Computed values

| Crystal | Space group | Case | Functional | Remark | Result | experiment |
|---|---|---|---|---|---|---|
| potassium manganese iodide KMnI3 | Pnma, No. 62 | - | r2SCAN+U | - | volume per atom 36.7 Å3/atom | - |
| lanthanum copper oxide LaCu2O4 | C2/c, No. 15 | - | r2SCAN | the magnetic order is undecided | maximum local moment m_max 0.56 Bohr magnetons; J_s 0.00 T; energy change from FM to the most stable non-FM ordering 0.0 meV per magnetic atom | - |
| NaYRuH6 | F-43m | - | r2SCAN | - | calculated E_g (direct) 2.96 eV | - |
| YMnPO | R-3m, No. 166 | - | r2SCAN | - | E_form -2.16 eV per atom | - |
| cesium lead bromide | Cmcm, No. 63 | - | HSEsol | - | E_form -1.40 eV per atom | - |
| cesium cadmium selenide CsCd2Se3 | Cm, No. 8 | spin-unpolarized | r2SCAN+rVV10 | - | calculated E_g 1.61 eV | - |
| ThClF3 | C2/m, No. 12 | - | HSE06 | - | E_form -3.79 eV per atom | - |
| LiNiGa2 intermetallic | Fm-3m, No. 225 | - | r2SCAN | - | E_form -0.38 eV per atom | - |
| USiO4 | I41/amd | - | r2SCAN | - | D_calc 7.17 g/cm3; cohesive energy (E_coh) 6.93 eV per atom | density 7.155 g/cm³ (coffinite (zircon type), 298 K, X-ray diffraction) |
| GaVO4 | P-421m | no spin | PBE | - | D_calc 5.03 g/cm3; cohesive energy (E_coh) 5.40 eV per atom | - |
| calcium iron bromide CaFe2Br6 | Pnnm, No. 58 | - | r2SCAN+U+rVV10 | - | net magnetization 0.00 Bohr magnetons per atom | - |
| MoO(PO4) | Cc, No. 9 | - | r2SCAN+U | - | D_calc 3.96 g/cm3 | MoO(PO4) (P4/n): density 4.19 g/cm³ (single crystal, X-ray density, X-ray diffraction) |